Computed values

At the r²SCAN level, interstitial O in wurtzite GaN [P63mc] (in its lowest form at each charge) (remark: not checked against measurements) shows a lowest of the three principal elastic dipole components, charge -2, Fermi level pinned to the VBM (positive = lattice dilation) of 10.5 eV, an elastic dipole tensor, middle principal component, q = -2, E_F at VBM, positive if the defect expands the lattice of 10.5 eV and a most positive principal value of the elastic dipole tensor for charge state -2, Fermi level pinned at the VBM (positive for an expansive defect) of 18.0 eV. According to DD-r²SCAN, an In interstitial (In_i) in InGaZnO4 [P2/m] (with its cations ordered, in its lowest form at each charge) (remark: not checked against measurements) has a lowest of the three principal elastic dipole components, charge +3, Fermi level pinned to the VBM (positive = lattice dilation) of 15.3 eV, an elastic dipole tensor, middle principal component, q = +3, E_F at VBM, positive if the defect expands the lattice of 25.8 eV and a most positive principal value of the elastic dipole tensor for charge state +3, Fermi level pinned at the VBM (positive for an expansive defect) of 50.7 eV. According to r²SCAN, interstitial H in cubic Y2O3 [Ia-3] (in the lowest form on its migration path) (remark: not checked against measurements) has a lowest of the three principal elastic dipole components, charge +1, Fermi level pinned to the VBM (positive = lattice dilation) of 0.2 eV, an elastic dipole tensor, middle principal component, q = +1, E_F at VBM, positive if the defect expands the lattice of 2.3 eV and a most positive principal value of the elastic dipole tensor for charge state +1, Fermi level pinned at the VBM (positive for an expansive defect) of 4.7 eV. According to HSE06, Zr on Hf's site in monoclinic HfO2 [P21/c] (in its lowest form at each charge) (remark: not checked against measurements) has a P_min (q = 0), lowest principal value of the elastic dipole tensor P_ij (P > 0 for expansion) of 0.2 eV, a second-largest principal component of the elastic dipole tensor for charge state 0 (positive if the defect expands the lattice) of 0.5 eV and a largest principal value of the elastic dipole tensor in charge state 0 (positive for lattice expansion) of 0.8 eV.